Simulation summary

Task: estimate the DFT (PBEsol) result for KScS₂ (space group P3̄m1).
Answer: bulk elastic modulus 52 GPa